Formula; Symmetry; Case; Theory; Remark; Result
D0c AlPt₃; -; -; SOGGA11; -; density of states within about 0.4 eV of the Fermi level 0.501 states/eV per atom
AgSe₂Y (001) surface; P4̄2₁m; 8.6 Å slab; HSEsol; -; ionization energy 6.13 eV
Mo3MnGa2C2; P3m1; neutral N interstitial, 32-atom cell; HISS; -; "density of states within about 0.4 eV of the Fermi level 0.324 states/eV per atom; spin polarisation near the Fermi level 2.12 %; net spin moment of the cell 10.75 μB; largest spin moment on one atom 3.650 μB"
Fe₂Ni₃Pt₅; P4/mmm; -; hybrid DFT (HSE06); -; "density of states within about 0.4 eV of the Fermi level 0.389 states/eV per atom; spin polarisation near the Fermi level -45.17 %; largest spin moment on one atom 3.543 μB"
Hg₃Se₄Zn; I4̄2m; -; DFT (PBEsol); -; "shear modulus (Hill average) 16.95 GPa; Young's modulus (Hill average) 46.08 GPa; elastic constant C11 67.39 GPa; elastic constant C12 48.31 GPa; elastic constant C13 48.27 GPa; elastic constant C33 67.10 GPa"
Zr3PdPt3As4; Cm; -; hybrid DFT (HSE06); -; "density 9.343 g/cm³; mean distance to the nearest neighbour 2.609 Å; lattice constant a 8.650 Å; lattice constant b 8.661 Å; lattice constant c 7.372 Å; β of the conventional cell 125.5 °"
CuNiSi₂Zr; I4̄m2; point defect Y_Zr, 1-in-5 replacement; DFT (r2SCAN); -; density of states within about 0.4 eV of the Fermi level 0.308 states/eV per atom
Sr4Ca3Au2; C2/m; neutral N interstitial, 27-atom cell; DFT (r2SCAN); -; largest shift of a host atom 0.537 Å
Ti6CoCu5; Cmm2; -; DFT (r2SCAN); -; density of states within about 0.4 eV of the Fermi level 0.726 states/eV per atom
AlNb₆V; Pm3̄; point defect Mo_V, 1-in-4 replacement; rVV10; doubtful: it includes the strain energy of another functional's geometry; substitution energy -0.17 eV
As₂B₄PSb (112̄0) surface; R3m; 6.8 Å slab; HISS+SOC; -; theoretical band gap 1.37 eV
FePt₅ (110) surface; P4/mmm; 3.9 Å slab; DFT (r2SCAN); -; magnetic moment 0.96 μB per atom
InSnZn (110) surface; F4̄3m; 13.9 Å slab; DFT (r2SCAN); -; surface energy 0.46 J/m²
Pt₂Th (001) surface; I4/mmm; 7.2 Å slab; hybrid DFT (HSE06); doubtful; work function 3.64 eV
NbVMoSi; Ama2; -; DFT (r2SCAN); -; formation energy -0.45 eV per atom
Y2Rh2Zn; C2/c; (100) surface, 14.3 Å film; DFT (r2SCAN); -; work function 3.34 eV
Al₂CaO₄; P2₁/m; point defect P_O (site 2 of 4), 12.5% P doping; DFT (r2SCAN); -; "mean distance from the doped site to its 4 nearest neighbours 2.485 Å; change in volume per atom 21.70 %"
Ga5P3As2; Cm; -; BEEF-vdW; doubtful: it includes the strain energy of another functional's geometry; formation energy -0.39 eV per atom
FeNi₂W; P4/mmm; point defect Mn_Fe, 12.5% Mn doping; hybrid DFT (HSE06); -; density of states within about 0.4 eV of the Fermi level 0.435 states/eV per atom
VWAsP; Pmn21; (010) surface, 11.4 Å film; hybrid DFT (HSE06); -; theoretical band gap 0.00 eV
Cr₄Se₈Sn; R3̄m; neutral point defect v_Cr (site 1 of 2), 26-atom simulation cell, with respect to the elemental phases; DFT (PBEsol); -; formation energy 0.75 eV
HfZr3Mo2Si4; Amm2; -; HISS; -; "density of states within about 0.4 eV of the Fermi level 0.252 states/eV per atom; energy of mixing from Hf2MoSi2 and Zr2MoSi2 in the P4/mbm structure -0.192 meV/atom"
hexagonal diamond Si; P6₃/mmc; point defect Co_Si, 1-in-36 replacement; r2SCANh; doubtful; "net spin moment of the cell 1 μB; largest spin moment on one atom 0.840 μB"
ScHf4Zn5; P4/mmm; -; DFT (r2SCAN); -; "lattice constant a 3.276 Å; lattice constant c 16.56 Å"